Computed values

We ran PET-OMAD-S (machine-learned potential) on cubic Laves phase Be2Ta (remark: without LO-TO splitting) and found that its highest optical phonon frequency at Γ is 615 cm-1.